Calculated properties

Within HSE06 ΔSCF, a Si atom (bonded to 3 O at 1.59 to 1.78 Å and 1 Si at 2.32 Å; 1.7 Å from the defect's centre; 0.9 Å into the amorphous Si4O5N2 from the interface) at an N vacancy (charge +1; 1.9 Å into the amorphous Si4O5N2 from the interface) in a stack of Si(001)–Si4O5N2 interface (remark: atoms' shifts narrowly missed their lab check; one small model of the interface; atoms move off their sites; the frozen core made Si's shifts 12% too large in test molecules; includes this model's interface dipole) is found to have a ΔEB(Si 2p) referenced to the mean EB inside the Si without the defect of 3.35 eV.
Within HSE06 ΔSCF, a Si atom (bonded to 1 H at 1.49 Å and 3 Si at 2.27 to 2.36 Å; bonded to the added H; 2.0 Å into the Si from the interface) at a Si vacancy with added H (charge +1; 3.1 Å into the Si from the interface) in a stack of model 3 of the SiO2/Si(001) interface (remark: atoms' shifts narrowly missed their lab check; one small model of the interface; atoms move off their sites; the frozen core made Si's shifts 12% too large in test molecules) is found to have a Si 2p CLS vs. the same atom with the defect absent of 0.23 eV.
A Si atom (bonded to 1 H at 1.49 Å and 3 O at 1.62 to 1.64 Å; bonded to the added H; 1.5 Å into the amorphous HfO2 from the SiO2/HfO2 interface nearest the channel's upper face) at an O vacancy with added H (charge +1; at the SiO2/HfO2 interface nearest the channel's upper face) in a stack of Si(001) channel with La-doped HfO2/SiO2 as gate dielectric was studied in r²SCAN ΔSCF on HSE06 geometries (remark: atoms' shifts narrowly missed their lab check; one small model of the interface; includes a wider rearrangement of the stack; atoms move off their sites; a final state kept from drawing electrons into an empty level; the frozen core made Si's shifts 12% too large in test molecules; includes this model's interface dipole), where its ΔEB(Si 2p) referenced to the mean EB inside the Si without the defect equals 2.85 eV.
Within PBEsol ΔSCF on HSE06 geometries, a Si atom (bonded to 2 O at 1.70 to 1.80 Å and 2 Si at 2.41 to 2.44 Å; 0.0 Å from the defect's centre; 0.1 Å into the Si from the interface) at a Si dangling bond (backed by two Si and one O) (charge +1; 0.1 Å into the Si from the interface) in a stack of Al2O3 on Si(001) (remark: atoms' shifts narrowly missed their lab check; one small model of the interface; the frozen core made Si's shifts 12% too large in test molecules) is found to have a Si 2p CLS vs. the same atom with the defect absent of 1.74 eV, an initial-state component of the Si 2p CLS vs. the same atom in the defect-free cell of 2.01 eV and a Si 2p ΔBE, final-state part (with defect minus without, same atom) of -0.27 eV.
A Si atom (bonded to 4 O at 1.56 to 1.77 Å; 2.6 Å from the defect's centre; 3.9 Å into the amorphous SiO2 from the interface) at an O vacancy (charge +2; 4.8 Å into the amorphous SiO2 from the interface) in a stack of amorphous Al2O3 on amorphous SiO2 was studied in r²SCAN ΔSCF on HSE06 geometries (remark: atoms' shifts narrowly missed their lab check; one small model of the interface; atoms move off their sites; the frozen core made Si's shifts 12% too large in test molecules), where its Si 2p CLS vs. mean BE inside defect-free a-SiO2 equals 1.68 eV.
A Si atom (bonded to 1 O at 1.61 Å, 1 Br at 2.23 Å and 2 Ge at 2.36 to 2.37 Å; bonded to the added Br; 0.4 Å into the Si0.75Ge0.25 from the Si0.75Ge0.25/SiO2 interface at the channel's lower face) at a Si dangling bond (backed by two Ge and one O) with added Br (charge 0; 0.6 Å into the amorphous SiO2 from the Si0.75Ge0.25/SiO2 interface at the channel's lower face) in a stack of HfO2/SiO2 on Si0.75Ge0.25(001) strained to Si was studied in HSE06 ΔSCF (remark: atoms' shifts narrowly missed their lab check; one small model of the interface; the alloy is an ordered stand-in; the frozen core made Si's shifts 12% too large in test molecules), where its Si 2p CLS vs. the same atom with the defect absent equals 0.64 eV.
A Si atom (bonded to 1 H at 1.47 Å, 1 O at 1.66 Å and 2 N at 1.70 to 1.71 Å; 2.1 Å from the defect's centre; 3.5 Å into the amorphous Si2N2O from the interface) at an N vacancy (charge 0; spin moment 1 μB; 2.7 Å into the amorphous Si2N2O from the interface) in a stack of Si(001)–Si2N2O interface was studied in HSE06 ΔSCF (remark: atoms' shifts narrowly missed their lab check; one small model of the interface; the mean of any spin-split line; atoms move off their sites; the frozen core made Si's shifts 12% too large in test molecules), where its Si 2p CLS vs. the same atom with the defect absent equals 0.03 eV.
A Si atom (bonded to 4 N at 1.64 to 1.84 Å; 1.6 Å from the defect's centre; 3.9 Å into the amorphous Si3N4 from the interface) at an N dangling bond (backed by two Si) (charge -1; 4.4 Å into the amorphous Si3N4 from the interface) in a stack of SiO2/Si3N4 stack was studied in HSE06 ΔSCF (remark: atoms' shifts narrowly missed their lab check; one small model of the interface; the frozen core made Si's shifts 12% too large in test molecules), where its Si 2p CLS vs. mean BE inside defect-free a-Si3N4 equals -0.99 eV.
A Si atom (bonded to 2 O at 1.65 to 1.66 Å and 2 Si at 2.30 to 2.32 Å; 2.5 Å from the defect's centre; 0.8 Å into the Si0.5Ge0.5 from the interface) at interstitial H (charge -1; 3.3 Å into the Si0.5Ge0.5 from the interface) in a stack of SiO2 on Si0.5Ge0.5(001) strained to Si was studied in r²SCAN ΔSCF on HSE06 geometries (remark: atoms' shifts narrowly missed their lab check; one small model of the interface; the alloy is an ordered stand-in; the frozen core made Si's shifts 12% too large in test molecules), where its ΔEB(Si 2p) with respect to the mean EB inside the Si0.5Ge0.5 without the defect equals 0.98 eV.
Within r²SCAN ΔSCF on HSE06 geometries, a Si atom (bonded to 3 O at 1.57 to 1.85 Å and 1 N at 1.79 Å; 2.2 Å from the defect's centre; 0.7 Å into the amorphous SiO2 from the interface) at an O vacancy (charge +2; 1.4 Å into the amorphous SiO2 from the interface) in a stack of SiO2 on (1-100) GaN (remark: atoms' shifts narrowly missed their lab check; one small model of the interface; the frozen core made Si's shifts 12% too large in test molecules; not converged with the cell's size) is found to have a Si 2p CLS vs. the same atom with the defect absent of 1.95 eV.
A Si atom (bonded to 4 C at 1.84 to 1.88 Å; bonded to the added C; 5.8 Å into the 4H-SiC from the interface at the Si face (0001) of 4H-SiC) at interstitial C (charge +1; spin moment 1 μB; 6.8 Å into the 4H-SiC from the interface at the Si face (0001) of 4H-SiC) in a stack of SiO2/4H-SiC stack with (0001) and (000-1) interfaces was studied in r²SCAN ΔSCF on HSE06 geometries (remark: atoms' shifts narrowly missed their lab check; one small model of the interface; the mean of any spin-split line; the frozen core made Si's shifts 12% too large in test molecules), where its EB(Si 2p) − ⟨EB⟩(Si 2p inside defect-free 4H-SiC) equals 0.46 eV.
The vacancy–silicon complex (v_B–Si_B) in c-boron arsenide (charge -2, atom: Si with 4 As at 2.26 to 2.30 Å, part of the defect) was studied in PBEsol ΔSCF on r²SCAN geometries (remark: such values missed their lab check; one k-point can split like atoms by about 0.3 eV; the frozen core may make Si's shifts 10 to 20% too large), where its Si 2p core-level binding energy shift relative to substitutional Si on the B site in charge state +1 equals -1.35 eV.